Simulation summary

[DFT (r2SCAN)] strontium scandium arsenide (Sr3ScAs3) [Cmcm, no. 63]: theoretical band gap = 1.31 eV
[DFT (r2SCAN)] aluminum tungsten nitride (Al2WN4) [I-42d, no. 122]: theoretical band gap = 2.60 eV
[r²SCAN+rVV10] francium platinum antimonide (Fr2PtSb2) [Cmcm, no. 63], (100) surface: surface energy = 0.33 J/m2
[DFT (r2SCAN)] yttrium ruthenium oxide (Y2RuO5) [Pnma, no. 62]: energy of formation = -2.79 eV/atom
[r²SCAN+rVV10] zinc-blende cobalt(II) selenide: largest atomic moment = 2.21 μB, magnetisation = 0.00 T, lead of parallel spins over the best other order = -204.5 meV per magnetic atom
[hybrid DFT (HSE06)] Bi2O3 [Pnma]: theoretical band gap = 1.99 eV; vs experiment: Bi2O3 (phase not stated): band gap = 2.8 eV (n-type electrode)
[r²SCAN+DMFT at 600 K with a fixed double counting] FeGaAl intermetallic [I4mm, no. 107], double counting: fixed, bands: r2scan, kelvin: 600: magnetic ions' share of the states at the poorer edge of the gap by DMFT, taken as 0 if there is no gap or a wide band sets it = 0.00 %
[DFT (r2SCAN)] Tm3ScS6 [C2/m] (remark: 4f levels left out): theoretical band gap = 1.85 eV
[DFT (r2SCAN)] Sr3ScInSb4 [Pnnm]: net moment = 0.00 μB/atom
[hybrid DFT (HSE06)] nickel aluminum oxide (NiAlO2) [C2/m, no. 12]: energy of formation = -2.25 eV/atom
[DFT (r2SCAN)] YIn4N5 [Pmn21]: energy of formation = -0.44 eV/atom
[DFT (r2SCAN)] scandium iridium aluminum boride (Sc2Ir5AlB2) [Cmmm, no. 65]: volume = 13.6 Å³/atom
[DFT (r2SCAN)] TiTa2AgZnSn2Ge [I4, no. 79] (remark: the magnetic order is undecided): largest atomic moment = 0.57 μB, magnetisation = 0.01 T, size of the spin polarisation at Fermi level = 2 %, lead of parallel spins over the best other order = 0.0 meV per magnetic atom
[r²SCAN+U] zirconium vanadium oxide (Zr11VO24) [P1, no. 1]: shear modulus = 87 GPa, Young's modulus = 229 GPa
[DFT (r2SCAN)] NbCu4 intermetallic [Pmma, no. 51]: net moment = 0.00 μB/atom
[DFT (r2SCAN)] LaFe2GeC [Cmcm]: lowest optical vibration at Γ = 103 cm⁻¹, highest vibration at Γ, without the longitudinal shift = 690 cm⁻¹
[r²SCAN+rVV10] gallium tin tantalum sulfide (GaSnTaS5) [P4/nmm, no. 129]: density = 4.40 g/cm³, energy above competing phases = 347 meV/atom, cohesive energy = 4.31 eV/atom, states at Fermi level = 0.22 per eV per atom
[DFT (r2SCAN)] tantalum germanide (Ta2Ge) [I4/mcm, no. 140]: density = 14.37 g/cm³, cohesive energy = 6.93 eV/atom, states at Fermi level = 0.586 per eV per atom
[r²SCAN+U+rVV10] PbMnGeO4 [Pnma, no. 62]: theoretical least direct gap = 2.63 eV
[DFT (r2SCAN)] terbium iron nickel carbide (Tb3FeNi2C3) [Cccm, no. 66] (remark: 4f moments left out): largest atomic moment = 1.74 μB, magnetisation = 0.00 T, size of the spin polarisation at Fermi level = 0.00 %, lead of parallel spins over the best other order = -33.3 meV per magnetic atom
[DFT (r2SCAN)] Ag2OF [Pmma, no. 51]: volume = 14.7 Å³/atom
[r²SCAN+U] copper oxide (Cu5O4) [Pmmm, no. 47]: energy of formation = -0.69 eV/atom
[r²SCAN+rVV10] Co2RhBi3 intermetallic [P6_3/mcm, no. 193]: energy of formation = 0.13 eV/atom
[G₀W₀@r²SCAN, before the exciton] Rb4NaGeO3(NH)(NH2) [P-1, no. 2]: theoretical band gap by G0W0, before the exciton = 4.22 eV
[DFT (r2SCAN)] praseodymium cobalt phosphide (Pr2Co12P7) [P-6, no. 174]: volume = 12.4 Å³/atom
[DFT (r2SCAN)] TaW2N5 [Pca21]: theoretical least direct gap = 1.52 eV
[DFT (r2SCAN)] K2LiSb3O9 [Pn-3, no. 201]: volume = 14.1 Å³/atom
[hybrid DFT (HSE06)] TlMg2RuO6 [R3]: theoretical least direct gap = 2.58 eV, density = 6.71 g/cm³
[r²SCAN+U] copper scandium gallium oxide (CuSc2GaO6) [C2/m, no. 12]: theoretical least direct gap = 1.68 eV
[PBEsol+DMFT at 600 K with no U on the anions and a fixed double counting] tetranickel nitride [Pm-3m, no. 221], double counting: fixed, kelvin: 600: magnetic ions' share of the states at the poorer edge of the gap by DMFT, taken as 0 if there is no gap or a wide band sets it = 0.00 %
[r²SCAN+U+rVV10] bismuth nickel oxide (Bi2Ni2O5) [P-1, no. 2]: largest atomic moment = 1.66 μB, magnetisation = 0.00 T, lead of parallel spins over the best other order = -86 meV per magnetic atom
[DFT (r2SCAN)] gallium chromium titanium nitride (GaCr2TiN2) [P6_3/mmc, no. 194]: net moment = 0.00 μB/atom